DFT results

ZrAl4SiO10 in Amm2, no. 38 by rigid-ion Morse (force field) → bulk modulus 210 GPa
Zn2CdS3(11-20) slab in R3m, no. 160, slab thickness = 3.9 Å by r²SCAN+D4 → surface formation energy 0.47 J/m2
Mg2GeSiO6 in P21/c, no. 14, neutral vacancy on the Si sublattice, 40-atom host supercell by DFT-PBEsol → calculated largest spacing between adjacent energy levels near the Fermi level 3.938 eV, calculated energy separation between the highest filled and lowest empty states 0.000 eV
Sn2Pt9Hf in P4/mmm, no. 123 by rVV10 → density of states N(E) averaged over approximately E_F ± 0.4 eV 0.317 states/eV per atom
TiHfS2Se2 in P2/m, no. 10, 2D form, 2-layer by DFT (LDA) → vacuum work function 5.80 eV
Co2FeAl in Fm-3m, Ge substituting for Co, 1 in 16 by r²SCAN+rVV10 → density of states N(E) averaged over approximately E_F ± 0.4 eV 0.322 states/eV per atom, spin polarization around the Fermi energy 6.65 %, cell spin magnetic moment 41.08 μ_B, largest single-site spin moment (m_max) 3.005 μ_B
MnCo4Ni4 in I4/mmm, (100) surface, 7.4 Å film by DFT-r2SCAN → vacuum work function 4.37 eV
Y3Bi2S in P-3m1 by DFT-PBEsol → density of states N(E) averaged over approximately E_F ± 0.4 eV 0.336 states/eV per atom
GaIr2TiLa(100) slab in I-4m2, no. 119, slab thickness = 6.1 Å by DFT-r2SCAN → average nearest-neighbor distance 2.603 Å, geometric slab thickness excluding atomic radii 4.036 Å, shortest interatomic distance 2.411 Å
CuAgLi4 in Amm2, no. 38 by PET-MAD-S 1.6 (machine-learned potential) → θ_D from elastic constants 245.1 K
Ga3Co2 in P-3m1, no. 164, neutral Ga on the Co site, 30-atom host supercell by DFT-r2SCAN → avg. 1NN radial relaxation around the defect (+ outward, − inward) 0.072 Å, maximum host-atom displacement 0.209 Å
Ni5PtFe6 in Cmmm, no. 65, neutral vacancy on the Fe sublattice (next to 4 Fe, 7 Ni and 1 Pt), 36-atom host supercell by DFT-r2SCAN → density of states N(E) averaged over approximately E_F ± 0.4 eV 0.628 states/eV per atom, spin polarization around the Fermi energy -56.14 %, cell spin magnetic moment 61.09 μ_B, largest single-site spin moment (m_max) 3.167 μ_B
LaPd4Sn6 in I-42m by DFT-r2SCAN → unit-cell edge length a 7.049 Å, lattice parameter c 10.06 Å, ρ 8.485 g/cm³, average nearest-neighbor distance 2.705 Å, shortest interatomic distance 2.591 Å
PtRh4Ta5 in P4/mmm, no. 123 by DFT-HSE06 → density of states N(E) averaged over approximately E_F ± 0.2 eV 0.608 states/eV per atom
AgY2Mg in P4/mmm, no. 123 by DFT-PBEsol (remark: without LO-TO splitting) → highest Γ-point phonon frequency 229 cm-1
Ni7Pd2La3 in C2/m, no. 12, Au replacing Pd, sublattice concentration 1/6 by DFT-HSE06 → density of states N(E) averaged over approximately E_F ± 0.4 eV 0.410 states/eV per atom
CaHSBr in P63mc, Se substituting for Br, 1 in 18 by DFT-HSE06 → calculated largest spacing between adjacent energy levels near the Fermi level 3.112 eV, calculated energy separation between the highest filled and lowest empty states 1.817 eV, cell spin magnetic moment 1 μ_B
AuAlS2 in C2/c by mTASK → m_h* (harmonic average over directions) 0.475 m_0
Zr2CuNaF11 in P-1, no. 2, neutral vacancy on the F sublattice (site 1 of 6), 30-atom host supercell by DFT-PBEsol (remark: doubtful) → cell spin magnetic moment 0.289 μ_B, largest single-site spin moment (m_max) 0.531 μ_B
Cr2As(001) slab in P4/nmm, no. 129, slab thickness = 6.2 Å by DFT (LDA) → vacuum work function 4.24 eV
Ga2GeTe in I-42d, (110) surface, 16.8 Å film by DFT (LDA) (remark: doubtful: the result may owe much to the strain of another method's geometry) → calculated E_g 0.49 eV
Ga2Zn2YSr(11-20) slab in P-3m1, no. 164, slab thickness = 8.9 Å by DFT-PBEsol → surface formation energy 1.25 J/m2
BaPt2CuAu2 in Cccm by DFT-r2SCAN → volume 19.9 Å³/atom
YLiI4 in P2/m, no. 10, 2D form, 1 ML by DFT-r2SCAN (remark: doubtful: it includes the strain energy of another functional's geometry) → ΔH_f -1.71 eV per atom